Simulation summary

the aqueous cleavage of the Si-O bond of Si(NH2)3-OSiH3 (a cluster model of silicon oxynitride) by water (helped by H3PO4), 3 further explicit waters, etchant at 1 mol/L, associative path | ωB97M-V/C-PCM//B3LYP-D4 (remark: this method missed its lab check) | Gibbs free energy change from the separated reactants to the fourth intermediate (an adduct) at 25 °C -23.4 kJ/mol | Gibbs energy of the fifth transition state relative to the separated reactants (Si-O forms and H transfer, 25 °C) 3.7 kJ/mol | G_rel of the 5th intermediate (adduct, T = 25 °C, referenced to separated reactants) -69.8 kJ/mol | Gibbs energy of the sixth transition state relative to the separated reactants (Si-O breaks and H transfer, 25 °C) 9.3 kJ/mol | relative Gibbs energy of the post-reaction complex (25 °C, separated reactants as zero) -22.6 kJ/mol
aqueous cleavage of the Si-N bond of Si(NH2)2F-NHSiH3 (a cluster model of silicon nitride) by NH2OH (by its O), 3 further explicit waters, etchant at 1 mol/L, associative path | r²SCAN-D4/SMD//B3LYP-D4 (remark: this method missed its lab check) | Gibbs free energy change from the separated reactants to the fourth intermediate (an adduct) at 25 °C -11.2 kJ/mol | Gibbs energy of the fifth transition state relative to the separated reactants (Si-O forms, 25 °C) 19.5 kJ/mol | G_rel of the 5th intermediate (adduct, T = 25 °C, referenced to separated reactants) -46.5 kJ/mol | free-energy change for forming the sixth intermediate (adduct) from the separated reactants at 25 °C 3.1 kJ/mol | Gibbs free energy of intermediate 7 (adduct) relative to the separated reactants at 25 °C -3.8 kJ/mol | Gibbs energy of the eighth transition state relative to the separated reactants (Si-N breaks, 25 °C) 1.7 kJ/mol
the aqueous cleavage of the Ge-Sn bond of GeF3-SnH3 (a cluster model of GeSn) by HF, 3 further explicit waters, etchant at 1 mol/L, associative path | r²SCAN-D4/SMD//B3LYP-D4 (remark: this method missed its lab check) | Gibbs energy of the fourth intermediate relative to the separated reactants (with the bond broken and a new group on the center, 25 °C) 140.9 kJ/mol | relative Gibbs energy of the post-reaction complex (25 °C, separated reactants as zero) 12.2 kJ/mol
reaction of HF with the arsenic-doped oxide model cluster SiF3-OAs(OH)2 in water that breaks the Si–O bond, 3 further explicit waters, etchant at 1 mol/L, associative path | PBE0-D3(BJ)/SMD//B3LYP-D4 (remark: this method missed its lab check; a structure keeps a stray imaginary mode) | Gibbs free energy change from the separated reactants to the fourth intermediate (an adduct) at 25 °C 15.2 kJ/mol
the aqueous cleavage of the Si-N bond of Si(NH2)2(OH)-NHSiH3 (a cluster model of silicon nitride) by water (helped by NH3), 3 further explicit waters, etchant at 1 mol/L, associative path | ωB97M-V/C-PCM//B3LYP-D4 (remark: this method missed its lab check) | Gibbs free energy change from the separated reactants to the fourth intermediate (an adduct) at 25 °C 27.2 kJ/mol | Gibbs energy at 25 °C of the fifth transition state, in which the silicon–nitrogen bond breaks, measured from the separate reactants 32.4 kJ/mol | relative Gibbs energy of the post-reaction complex (25 °C, separated reactants as zero) -17.6 kJ/mol
aqueous silicon nitride etch step in which water breaks the Si-N bond of the model cluster SiF3-NHSiH3 with the help of ethylene diamine, 3 further explicit waters, etchant at 1 mol/L, associative path | LC-ωPBE-D3(BJ)/SMD//B3LYP-D4 (remark: this method missed its lab check) | Gibbs free energy change from the separated reactants to the fourth intermediate (an adduct) at 25 °C -24.2 kJ/mol | relative Gibbs energy of the post-reaction complex (25 °C, separated reactants as zero) -76.3 kJ/mol
water attack facilitated by HF(aq) on the SiN_x model cluster SiF3-N(SiH3)2 with rupture of the Si–N bond, 3 further explicit waters, etchant at 1 mol/L, associative path | ωB97M-V/C-PCM//B3LYP-D4 (remark: this method missed its lab check) | Gibbs free energy change from the separated reactants to the fourth intermediate (an adduct) at 25 °C -4.6 kJ/mol | Gibbs energy of the fifth transition state relative to the separated reactants (Si-F breaks and 2 H transfers, 25 °C) 47.0 kJ/mol | G_rel of the 5th intermediate (adduct, T = 25 °C, referenced to separated reactants) 23.6 kJ/mol | TS6 Gibbs energy vs. free reactants (Si-N bond rupture, 25 °C) 27.5 kJ/mol | relative Gibbs energy of the post-reaction complex (25 °C, separated reactants as zero) -3.2 kJ/mol
the aqueous cleavage of the Si-O bond of Si(OSiH3)F2-OSiH3 (a cluster model of SiO2) by water (helped by HF), 3 further explicit waters, etchant at 1 mol/L, associative path | ωB97M-V/C-PCM//B3LYP-D4 (remark: this method missed its lab check) | Gibbs free energy change from the separated reactants to the fourth intermediate (an adduct) at 25 °C 61.4 kJ/mol | free energy of the Si–O bond-breaking transition state TS4 relative to the isolated reactants at 25 °C 68.2 kJ/mol | relative Gibbs energy of the post-reaction complex (25 °C, separated reactants as zero) 51.9 kJ/mol
acid-assisted (H3O⁺) Si–N bond breaking by H2O at SiF2-NH in the Si3N4 model ring SiF2NH(SiH2NH)2 in aqueous medium, 3 further explicit waters, etchant at 1 mol/L, associative path | LC-ωPBE-D3(BJ)/SMD//B3LYP-D4 (remark: this method missed its lab check) | Gibbs free energy change from the separated reactants to the fourth intermediate (an adduct) at 25 °C 28.0 kJ/mol | G_rel of the 5th intermediate (adduct, T = 25 °C, referenced to separated reactants) 14.4 kJ/mol | Gibbs energy of the fifth transition state relative to the separated reactants (Si-O forms, 25 °C) 26.9 kJ/mol | free-energy change for forming the sixth intermediate (adduct) from the separated reactants at 25 °C -31.7 kJ/mol | Gibbs free energy of intermediate 7 (adduct) relative to the separated reactants at 25 °C -1.7 kJ/mol | Gibbs energy of the seventh transition state relative to the separated reactants (Si-N breaks, 25 °C) 22.9 kJ/mol
the aqueous cleavage of the Si-N bond of Si(NH2)2F-NHSiH3 (a cluster model of silicon nitride) by water, 6 further explicit waters, in pure water, associative path | ωB97M-V/C-PCM//B3LYP-D4 (remark: this method missed its lab check) | Gibbs free energy change from the separated reactants to the fourth intermediate (an adduct) at 25 °C 23.4 kJ/mol | G_rel of the 5th intermediate (adduct, T = 25 °C, referenced to separated reactants) 16.4 kJ/mol | TS6 Gibbs energy vs. free reactants (Si-N bond rupture, 25 °C) 20.7 kJ/mol | relative Gibbs energy of the post-reaction complex (25 °C, separated reactants as zero) -30.8 kJ/mol
Si–N bond rupture upon H3PO4 attack on the silicon nitride model compound Si(NH2)F2-NH2 in aqueous media, 3 further explicit waters, etchant at 1 mol/L, associative path | PBE0-D3(BJ)/SMD//B3LYP-D4 (remark: this method missed its lab check) | Gibbs free energy change from the separated reactants to the fourth intermediate (an adduct) at 25 °C -58.3 kJ/mol | Gibbs free energy of TS4 (Si–O bond formation) relative to the separated reactants at 25 °C -36.5 kJ/mol | G_rel of the 5th intermediate (adduct, T = 25 °C, referenced to separated reactants) -78.5 kJ/mol | free-energy change for forming the sixth intermediate (adduct) from the separated reactants at 25 °C -93.0 kJ/mol | TS6 Gibbs energy vs. free reactants (Si-N bond rupture, 25 °C) -35.2 kJ/mol | relative Gibbs energy of the post-reaction complex (25 °C, separated reactants as zero) -103.9 kJ/mol
aqueous cleavage of the Si-N bond of Si(NH2)3-NH2 (a cluster model of silicon nitride) by water (helped by acetic acid), 3 further explicit waters, etchant at 1 mol/L, associative path | r²SCAN-D4/SMD//B3LYP-D4 (remark: this method missed its lab check) | Gibbs free energy change from the separated reactants to the fourth intermediate (an adduct) at 25 °C -72.4 kJ/mol | G_rel of the 5th intermediate (adduct, T = 25 °C, referenced to separated reactants) -75.4 kJ/mol | free energy of the Si–N bond-breaking transition state TS4 relative to the isolated reactants at 25 °C -38.4 kJ/mol | relative Gibbs energy of the post-reaction complex (25 °C, separated reactants as zero) -113.9 kJ/mol